With rev-vdW-DF2, we obtain for Ni(CH2CHCH2)Cp adsorbed on Ni/Si-terminated NiSi(111) precovered with 3.5 CH3 per nm² (surface cell area 1.16 nm²) a shortest bond from adsorbate Ni to surface Si of 2.35 Å, a shortest bond from adsorbate C to surface Si of 1.91 Å, a longest Ni-C bond length within the adsorbate of 2.21 Å and a longest C-C bond length within the adsorbate of 1.50 Å.